DFT results

compound  space group  system  functional  result  expt.
orthorhombic Rb₂PdO₂  Immm  -  HSE06 hybrid DFT  calculated direct band gap 3.24 eV  -
monoclinic KNa(IO₃)₂  Pc  -  r2SCAN meta-GGA  largest shear component of the piezoelectric tensor dij 69.4 pC/N; maximum thickness-shear mode (TSM) coupling k² 28.4 %  -
orthorhombic RbGaO₂  Cmce  no spin  r2SCAN meta-GGA  enthalpy of formation -1.99 eV per atom  -
orthorhombic CsCaLu(CN₂)F₄  Pnma  -  r2SCAN meta-GGA  net spin moment 0.00 μB/atom  -
Tl2La2SnTe5  Cm  -  r2SCAN, of the electrons alone, at long wavelengths  birefringence magnitude 0.077; refraction index 3.236  -
TiWO4  C2/m  -  r2SCAN meta-GGA  lowest of the three principal plasma energies 1.53 eV  -
rhombohedral CaMg₄Sb₂Te₂  R-3m  -  rev-vdW-DF2  volume 27.6 A^3/atom  -
orthorhombic Ba₂SrSi  Pnma  -  r2SCAN meta-GGA  volume 44.1 A^3/atom  -
rhombohedral ScInSe₂  R-3m  -  r2SCAN+rVV10  mass density 5.27 g/cm3; decomposition energy ΔEd (compound minus competing phases) 36 meV per atom; atomization energy per atom 4.43 eV per atom  -
RbCuO  Cmcm  -  r2SCAN+rVV10  mass density 3.99 g/cm3; decomposition energy ΔEd (compound minus competing phases) 15 meV per atom; atomization energy per atom 3.66 eV per atom  -
SiO2  P21/c  -  r2SCAN+rVV10  enthalpy of formation -3.04 eV per atom  SiO2 (phase not stated): formation enthalpy = -910.9 kJ/mol (298 K)
tetragonal BaAc₂Te₄  I-42d  -  HSE06 hybrid DFT  calculated direct band gap 2.21 eV; calculated energy gap including spin-orbit interaction 1.86 eV  -
monoclinic CaLuO(BO₃)  P2₁/m  -  r2SCAN meta-GGA  electronic contribution to the dielectric constant 3.19; min. optical phonon freq. (Γ point) 42 cm-1; highest phonon frequency at Γ with the non-analytical term correction 1478 cm-1  -
rhombohedral SrTiCl₆  R-3  -  r2SCAN+rVV10 with independent particles and HSE06's gap, at 589 nm  birefringence Δn at 589 nm for a photon energy below the direct gap 0.004; index of refraction at λ = 589 nm (if hν is below the direct bandgap) 2.07  -
LuNiGe3  Cmmm  -  r2SCAN meta-GGA  electron group velocity at the Fermi surface 7.18 10⁵ m/s  -
monoclinic In₃Si₂H₂S₃  P2₁/m  -  r2SCAN+rVV10, averaged at 300 K  direction-averaged hole mass 0.37 m_e  -